compound  system  functional  remark  isotropic hyperfine constant A_iso of ¹¹⁵In [MHz]  principal hyperfine parameter Aii of ¹¹⁵In (smallest in magnitude) [MHz]  middle eigenvalue of the In-115 hyperfine matrix (ordered by magnitude) [MHz]  principal ¹¹⁵In hyperfine coupling constant of greatest magnitude [MHz]
amorphous InGaZnO4  In atom (neighbours O at 2.15, 2.17, 2.18, 2.21, 2.23 and 2.24 Å; nearest metal Zn at 3.07 Å; 6.02 Å from the defect) at an O vacancy holding one H (charge 0; as H on metal; the missing O was bonded to 2 In, 1 Ga and 1 Zn; nearest metals Ga at 2.1 Å, In at 2.2 Å, Zn at 2.3 Å, In at 2.3 Å and Zn at 3.3 Å)  r²SCAN  not checked against measurements; a learned potential made the glass; the structure isn't a minimum in HSE06; it may ionize in a larger cell; this method's Ga and In couplings were 30 to 70% too small in two measured radicals; the isotropic part lacks core polarization; this form is never the stable one in HSE06  107  106  106  109